Computed values

We ran r²SCAN on r²SCAN+rVV10 geometries on the reaction In-O + NH3 → In-NH2 + H-O of one molecule with one In-O bond in InGaZnO4 in the amorphous state (single 2.09 Å bond chosen for low ETS, 5 O around the attacked In, 1 Zn and 2 In around the leaving O, whose other bonds make 93° and 132° with this one) (remark: the same calculation in r2SCAN+rVV10 missed its lab check on reaction energies; a learned potential made the glass; other bonds change too; the search is unsure in glasses with a metal; includes a lasting rearrangement of the glass) and found that its E(product) − E(empty glass) − E(free molecule) is 0.60 eV. We ran DD-RSH-CAM on substitutional indium on the lanthanum site in hexagonal La2O3 (remark: the carriers may be the host's own; a charge may not be stable; a further charge may be stable) and found that its maximum stable charge state is 2 e.